Computed values

When W at the coincidence-site interface formed by Ir(111) and wurtzite-type AlN(000-1) with N termination (most stable interstitial site, one solute atom per 0.77 nm², matched at 4:3 surface cells, rotated by 30°, AlN strained by 1% and 1%) is calculated with DFT (r2SCAN) (remark: not checked against measurements; an idealized interface, with no sites tried inside the AlN), the segregation energy from a substitutional site in bulk Ir (negative if bound) is 0.41 eV.
We ran LAK ΔSCF on r²SCAN geometries on an O atom (neighbours Ga at 1.87 Å (which has 4 O), Zn at 2.01 Å (5 O), In at 2.16 Å (5 O); 2.61 Å from the defect) at interstitial H (charge -1; as H on metal; nearest metals Zn at 1.6 Å, Ga at 1.8 Å, In at 2.8 Å, In at 3.1 Å and In at 3.3 Å) in amorphous In-Ga-Zn oxide (In:Ga:Zn = 2:1:2) (remark: not checked against measurements; a learned potential made the glass; usually not the lowest form at this charge; without the cell's charged background, about 0.2 eV higher per unit of positive charge) and found that its core-level O 1s binding-energy shift (relative to its element's mean in the defect-free film) is -0.82 eV.
When the aqueous cleavage of the Ta-O bond of TaO(OH)2-OTaO(OH)2 (a cluster model of Ta2O5) by H3PO4 (2 further explicit waters, etchant at 1 mol/L, a path on which the metal first binds the new group) is calculated with ωB97M-V/C-PCM//B3LYP-D4 (remark: this method missed its lab check; the change with temperature is unreliable; a lower path may exist; the metal has fewer neighbors than in many solids, so may react far more easily than its film; the metal may hold too few waters; ωB97M-V's barriers on metals are below measured ones; forms with a further bridge, which can be much lower, were left out), the log10 of the Eyring rate per bond in s⁻¹ (80 °C, 1 mol/L of etchant) is -1.0 and the log10 of the Eyring rate per bond in s⁻¹ (160 °C, 1 mol/L of etchant) is 1.6.
We ran ωB97M-V//ωB97X-D3(BJ) on the gas-phase dissociation TiPh(OMe)3⁻ → TiPh(OMe)2 + OCH3⁻ (remark: not checked against measurements) and found that its dissociation energy at 0 K is 3.45 eV.
We ran r²SCAN+rVV10 on the clean Ir(100) surface after uptake of 13.6 Cl atoms/nm² (1.18 nm² cell) (remark: a rebuilt layer, which a real surface needn't reach; from a provisional projection) and found that its mean Cl-Ir ICOHP (added Cl bonded to 2 Ir) is -2.53 eV and its mean Cl-Ir bond order ICOBI (added Cl bonded to 2 Ir) is 0.38.
When a Mn_Si center in iridium monosilicide (Pnma) is calculated with DFT (r2SCAN), the Bader charge of Mn is 0.94 e, the magnetic moment of Mn is 3.77 μB, the relaxation volume is 3.2 Å³, the shortest Mn-Ir distance is 2.54 Å and the shortest Mn-Si distance is 2.74 Å.
We ran HSE06-D3(BJ) on r²SCAN+rVV10 geometries on single HCl molecule + free-standing monolayer h-BN with an 16-atom, four-ring pyrene-shaped pore and 10 rim atoms each terminated by one H (the relaxed defect's two sides differ, and one is called the upper, in its physisorption well on the upper side) and found that its theoretical gap between the filled and empty levels at Γ (in a periodic sheet of 122 atoms) is 5.64 eV.
When an O atom (bonded to 2 In and 1 Zn; 3.07 Å from the defect) at interstitial H (charge -1; as H on metal; nearest metals In at 1.9 Å, Zn at 2.0 Å, In at 2.2 Å, In at 3.2 Å and In at 3.2 Å) in amorphous In-Zn oxide (In:Zn = 1:2) is calculated with DFT (r2SCAN) (remark: not checked against measurements; a learned potential made the glass; usually not the lowest form at this charge; without the cell's charged background, about 0.2 eV higher per unit of positive charge; with the core hole its sign may differ), the initial-state O 1s binding-energy shift (relative to its element's mean in the defect-free film) is -0.51 eV and the initial-state O 1s binding-energy shift (relative to the same atom without the defect) is 0.01 eV.
We ran transition-state theory on HSE06-D3(BJ)//r²SCAN+rVV10 on the reaction O-SnI3* + H2O → O-SnI2(OH)* + HI (co-reactant's ligand exchange; following O-H* + SnI4 → O-SnI3* + HI; the grafted Sn is bonded to one O and one OH of the surface) on hydroxylated rutile SnO2(110), with 4.7 terminal OH and 4.7 bridging OH per nm² (1.29 nm² cell) (remark: r2SCAN+rVV10 missed its lab check on barriers; sensitive to the slab's thickness; the products lie above the transition state; the saddle may be that of another motion) and found that its log10 of the rate constant of crossing the barrier in s⁻¹ (from the adsorbed state, 300 °C) is 3.4 and its log10 of the rate constant of crossing the barrier in s⁻¹ (from the adsorbed state, 400 °C) is 5.0.
We ran DFT-PBEsol on the band of the P-Zn stretch of Zn bonded to C and P (mixed with the motion of the slab's own bonds; one mode per cell) at the reacting site after the step Zn(CH3)2(g) + H* → ZnCH3* + CH4(g) (at a surface P atom; with one H on each dimer) on In0.5Ga0.5P(001)-2x2 covered with H (1.3 nm² cell) (remark: not checked against measurements; the product may have lower forms) and found that its infrared intensity (per cell, field normal to the surface) is 2.2 km/mol.
When *CH3CH2I → *C2H5 + *I on Mo(110) predosed with oxygen to 10.7 atoms nm⁻² (1.12 nm² cell) is calculated with optB88-vdW//rev-vdW-DF2 (remark: the same calculation in rev-vdW-DF2 missed its lab check on clean surfaces' barriers; the layer has a lower arrangement that the search missed; the barrier may be too high, as the path starts above the reactants' lowest state; the layer rearranges into a higher form than its reference, and a lower one may exist), the activation barrier from the adsorbed reactant is 0.92 eV, the reverse activation barrier from the separately adsorbed products is 2.17 eV and the energy of the transition state less that on the clean surface, both relative to the gas is 0.80 eV.
When Mg at the Σ3 (111)[1-10] symmetric tilt grain boundary in fcc Rh (one solute atom per 0.75 nm²) is calculated with RPBE (remark: only its sign in r2SCAN was checked against measurements), the Rice-Wang change in the work of separation per solute atom (negative if embrittling) (solute at its most stable site on either fracture surface) is -0.46 eV.
When a Hg_Ga center in gallium phosphide (charge 0, spin 1/2, about Cs symmetry, nucleus: P with 4 Ga at 2.36 Å, 7.84 Å from the atom with the most spin, mean of 2 alike) is calculated with r²SCAN on HSE06 geometries (remark: probably depends on the cell's size; sensitive to the k-mesh), the net spin on the atom (in its Voronoi cell) is 0.021 electrons.
We ran optB86b-vdW on r²SCAN geometries on vacancy-mediated migration of K in Al3Ni2 (P-3m1) (on Ni's site, paired with a vacancy of Ni) (remark: not checked against measurements; an upper bound; activation energies built on it missed their lab check) and found that its migration barrier (within the (001) plane) is 3.06 eV, its upper bound on the migration barrier (in all three dimensions) is 3.72 eV and its top of the highest hop in which the guest moves (above the lowest guest-vacancy pair) is 2.55 eV.
When a C dangling bond back-bonded to three Si atoms near the interface of SiO2 on the polar faces of 4H-SiC (model 3) (0.8 Å into the 4H-SiC from interface 2, the C face, (000-1), of 4H-SiC against SiO2, total charge +1, reaction: C-H + H in a bond of the channel → bare C + H2) is calculated with HISS + transition-state theory with a kT/h prefactor (remark: one path at one site in one model; the bonds that change differ from those named; the same calculation in HSE06 missed its lab check), the log10 of the zero-point-corrected forward rate per second (at 125 °C) is -16.7 and the log10 of the zero-point-corrected forward rate per second (at 400 °C) is -4.4.
When RuF5 adsorbed on Al/Ru-terminated RuAl(110) is calculated with optB88-vdW//rev-vdW-DF2 (remark: the same calculation in rev-vdW-DF2 missed its lab check on binding energies), the harmonic free energy of adsorption at 10 Pa (200 °C) is -4.26 eV, the harmonic free energy of adsorption at 10 Pa (300 °C) is -3.98 eV and the harmonic free energy of adsorption at 10 Pa (400 °C) is -3.70 eV.